Calculated properties

DFT-r2SCAN gives monoclinic Li2Na2OS3Zr (Cm) (remark: doubtful: the cell and its end members may not have kept one structure) a Na2Li2ZrO4–Na2Li2ZrS4 mixing energy (C2/m endmembers as reference) of -2.546 meV per atom. DFT-HSE06 gives monoclinic Li2Na2O2S2Zr (C2/m) (remark: doubtful: the cell and its end members may not have kept one structure) a Na2Li2ZrO4–Na2Li2ZrS4 mixing energy (C2/m endmembers as reference) of 55.35 meV per atom.